Within MACE-MPA-0 (machine-learned potential), ordered VTa0.5Nb0.5O4 (C2/m, monoclinic) (uniaxially strained by +3% along [100]) is found to have a strain energy of 3.793 meV atom⁻¹ and a σ (uniaxial, tension positive) of 3.580 GPa.
CrPtO2 (C2/m, monoclinic) (-2% biaxial strain parallel to (010)) was studied in CHGNet 0.3.0 (machine-learned potential) (remark: doubtful), where its strain energy equals 7.008 meV atom⁻¹ and its average in-plane normal stress (+ tensile, − compressive) equals -5.199 GPa.
Within SevenNet-0 (machine-learned potential), Si2N2O (Cmc21, orthorhombic) (uniaxially strained by +3% along [010]) is found to have a strain energy of 7.365 meV atom⁻¹ and a σ (uniaxial, tension positive) of 6.473 GPa.
Fe3Co2Pt (P4/mmm) (-1.5% biaxial strain in the (001) plane) was studied in MACE-MPA-0 (machine-learned potential), where its strain energy equals 0.946 meV atom⁻¹ and its average in-plane normal stress (+ tensile, − compressive) equals -0.812 GPa.
Pt3Hg (Pm-3m, cubic) (-0.8% biaxial strain parallel to (111)) was studied in PET-OMAD-S (machine-learned potential), where its strain energy equals 1.777 meV atom⁻¹ and its average in-plane normal stress (+ tensile, − compressive) equals -2.233 GPa.
Within DFT (PBEsol), ordered GaAs0.25Sb0.75 (R3m, rhombohedral) (+4.5% biaxial strain parallel to (0001)) is found to have a strain energy of 36.58 meV atom⁻¹ and an average in-plane normal stress (+ tensile, − compressive) of 4.546 GPa.
Within SevenNet-0 (machine-learned potential), Hf2ZrCN2 (C2, monoclinic) (+2.4% biaxial (001) strain at constant perpendicular cell length) is found to have a strain energy of 22.69 meV atom⁻¹ and an average in-plane normal stress (+ tensile, − compressive) of 11.82 GPa.
Within DFT (PBE), ordered AlP0.25Sb0.75 (Pmm2, orthorhombic) (-1% biaxial strain parallel to (001)) is found to have a strain energy of 1.583 meV atom⁻¹ and an average in-plane normal stress (+ tensile, − compressive) of -0.929 GPa.
rutile SnO2 (P42/mnm, tetragonal) (+2% biaxial strain parallel to (001)) was studied in MACE-MPA-0 (machine-learned potential), where its strain energy equals 7.901 meV atom⁻¹ and its average in-plane normal stress (+ tensile, − compressive) equals 4.909 GPa.
fluorite-type SrF2 (+2% biaxial (110) strain at constant perpendicular cell length) was studied in PBE+D3(BJ)+SOC, where its strain energy equals 7.145 meV atom⁻¹ and its average in-plane normal stress (+ tensile, − compressive) equals 3.346 GPa.
Cd5ZnO6 (P-3m1, trigonal) (+3% biaxial strain parallel to (0001)) was studied in DFT (PBEsol), where its strain energy equals 13.35 meV atom⁻¹ and its average in-plane normal stress (+ tensile, − compressive) equals 5.779 GPa.
SnGeC14 (P-4m2) (+1% biaxial strain in the (001) plane, other dimensions held) was studied in r2SCAN meta-GGA, where its strain energy equals 3.395 meV atom⁻¹ and its average in-plane normal stress (+ tensile, − compressive) equals 7.204 GPa.